Simulation summary

Q: What does r2SCAN give for V2MnB2 [Immm]?
A: The mean Bader basin volume (V) is 9.1 Å³, the mean Bader basin volume (Mn) is 10.8 Å³ and the mean Bader basin volume (B) is 9.4 Å³.

Q: What does r2SCAN give for Mg3Zn2Sn [P4/mmm]?
A: The mean Bader basin volume (Mg) is 6.8 Å³, the mean Bader basin volume (Zn) is 29.5 Å³ and the mean Bader basin volume (Sn) is 37.0 Å³.

Task: estimate the r²SCAN+rVV10 result for SrIrSb2 [Cmcm].
Answer: mean Bader basin volume (Sr) 19.9 Å³, mean Bader basin volume (Ir) 25.6 Å³ and mean Bader basin volume (Sb) 28.7 Å³

Task: estimate the r2SCAN result for K2PbHgO4 [P2/m].
Answer: mean Bader basin volume (K) 18.2 Å³, mean Bader basin volume (Pb) 14.8 Å³, mean Bader basin volume (Hg) 19.2 Å³ and mean Bader basin volume (O) 14.2 Å³

Q: What does r2SCAN give for CaRhSb [Pnma]?
A: The mean Bader basin volume (Ca) is 13.6 Å³, the mean Bader basin volume (Rh) is 24.3 Å³ and the mean Bader basin volume (Sb) is 27.1 Å³.

Q: What does r2SCAN give for Y3Pd2In4 [P-6]?
A: The mean Bader basin volume (Y) is 16.6 Å³, the mean Bader basin volume (Pd) is 25.1 Å³ and the mean Bader basin volume (In) is 26.4 Å³.

Task: estimate the r2SCAN result for Li2CeBiS4 [P2/m].
Answer: mean Bader basin volume (Li) 4.1 Å³, mean Bader basin volume (Ce) 19.9 Å³, mean Bader basin volume (Bi) 21.5 Å³ and mean Bader basin volume (S) 31.7 Å³

Task: estimate the r²SCAN+rVV10 result for Na2Sr3Cl8 [C2/m].
Answer: mean Bader basin volume (Na) 10.4 Å³, mean Bader basin volume (Sr) 18.7 Å³ and mean Bader basin volume (Cl) 38.8 Å³

Task: estimate the r²SCAN+rVV10 result for TlPbBiCl6 [P-31c].
Answer: mean Bader basin volume (Tl) 33.0 Å³, mean Bader basin volume (Pb) 24.6 Å³, mean Bader basin volume (Bi) 20.4 Å³ and mean Bader basin volume (Cl) 35.3 Å³

Task: estimate the r²SCAN+U result for TlCoInF6 [C2/m].
Answer: mean Bader basin volume (Tl) 34.1 Å³, mean Bader basin volume (Co) 9.1 Å³, mean Bader basin volume (In) 11.2 Å³ and mean Bader basin volume (F) 15.4 Å³

Task: estimate the r2SCAN result for Nb3PdAu [I4mm].
Answer: mean Bader basin volume (Nb) 16.1 Å³, mean Bader basin volume (Pd) 17.6 Å³ and mean Bader basin volume (Au) 20.1 Å³

Q: What does r2SCAN give for Ir2Ga2Si [P-3m1]?
A: The mean Bader basin volume (Ir) is 20.3 Å³, the mean Bader basin volume (Ga) is 12.7 Å³ and the mean Bader basin volume (Si) is 9.8 Å³.

Task: estimate the r2SCAN result for Cr2NiIr2 [C2/m].
Answer: mean Bader basin volume (Cr) 9.6 Å³, mean Bader basin volume (Ni) 11.0 Å³ and mean Bader basin volume (Ir) 17.3 Å³

Q: What does r2SCAN give for hafnium carbodiimide (Hf(CN2)2) [Pbcn]?
A: The mean Bader basin volume (Hf) is 10.8 Å³, the mean Bader basin volume (C) is 6.7 Å³ and the mean Bader basin volume (N) is 18.6 Å³.

Task: estimate the r2SCAN result for TiPd8Zn2 [C2/m].
Answer: mean Bader basin volume (Ti) 9.5 Å³, mean Bader basin volume (Pd) 16.1 Å³ and mean Bader basin volume (Zn) 11.4 Å³

Q: What does r2SCAN give for Ca3Pd4Ge4 [I-43m]?
A: The mean Bader basin volume (Ca) is 15.1 Å³, the mean Bader basin volume (Pd) is 22.5 Å³ and the mean Bader basin volume (Ge) is 23.1 Å³.